Simulation summary

crystal; space group; functional; result
Rb2AsCl3F2; P-1; r2SCAN+rVV10; "mn* at 10° to the bc-plane normal 0.81 mₑ; effective electron mass along a direction 2° from [010] 0.87 mₑ"
Cs₃La₂AcS₆; C2/m, #12; r2SCAN+rVV10; "me* at 8° from the ab-plane normal 0.61 mₑ; effective mass of electrons in the plane perpendicular to that direction 0.56 mₑ"
beta-Li3TaO4; C2/c; r²SCAN; "me* at 26° from a 1.8 mₑ; me* at 26° from the ab-plane normal 2.4 mₑ; electron effective mass along the b axis 3.8 mₑ"
RbNdSi(CN₂)₄; I4̄, #82; r²SCAN; "effective mass of conduction electrons within the a–b plane 1.3 mₑ; me*[001] 6.5 mₑ"
ScSbSe₃; P2₁/m, #11; r2SCAN+rVV10; "electron effective mass along the b axis 0.38 mₑ; me* along a 0.94 mₑ"
RbTlBe2F8; C2/m; r²SCAN; "electron effective mass along the b axis 1.1 mₑ; me* along a 1.4 mₑ; effective electron mass along c* 4.6 mₑ"
La₃PtGa₅O₁₄; P321, #150; r²SCAN; "effective mass of conduction electrons within the a–b plane 33 mₑ; me*[001] 2.0 mₑ"
TlAgMnBr₄; P2₁/m, #11; r2SCAN+U+rVV10; "effective electron mass at 2° to the [101̄] direction 0.41 mₑ; electron effective mass along the b axis 0.46 mₑ; effective electron mass at 20° to the [101] direction 1.0 mₑ"
KBiCuBr₆; C2, #5; r2SCAN+rVV10; "electron effective mass along the b axis 6.2 mₑ; effective electron mass at 7° to the [101] direction 14 mₑ; effective electron mass at 10° to the [101̄] direction 27 mₑ"
K₅NaO₃; C2/m, #12; r²SCAN; "mn* at 18° to the bc-plane normal 0.49 mₑ; effective mass of electrons in the plane perpendicular to that direction 0.41 mₑ"
Ca₃TeO₄Br₂; Amm2, #38; r²SCAN; "electron effective mass along the b axis 0.64 mₑ; me* along a 0.69 mₑ; me*[001] 4.5 mₑ"
AmVSi₂O₇; C2, #5; r2SCAN+U; "mn* at 10° to the bc-plane normal 3.8 mₑ; effective mass of electrons at an angle of 10° to the crystallographic c axis 13 mₑ; electron effective mass along the b axis 16 mₑ"